PBEsol gives LiHgSBr (P3m1) (remark: doubtful: two programs disagree under PBEsol) a volume of 25 Å³ per atom. PBEsol gives CuPd (R-3m) a density of states within about 0.2 eV of the Fermi level of 0.482 states/eV per atom, a mean Fermi velocity of 6.227 10⁵ m/s, a Drude plasma energy (mean over directions) of 6.694 eV, a Drude plasma energy (in the basal plane) of 7.055 eV, a Drude plasma energy (along c) of 5.905 eV and a resistivity times mean free path, ρλ (mean over directions) of 8.001 10⁻¹⁶ Ω m². MACE-MPA-0 (machine-learned potential) gives Ag₈Ni (I4/mmm) (remark: without LO-TO splitting) a top optical phonon of 148 cm⁻¹. r²SCAN+D3(BJ)-ATM predicts that Föppl-structure LiO has a static permittivity of 8.